DFT results

A (001)-oriented surface of Ir2 La1 Nb1 Ti1 [No. 119] (La-terminated, with Ir beneath) was studied in r2SCAN, where its work function equals 2.4 eV.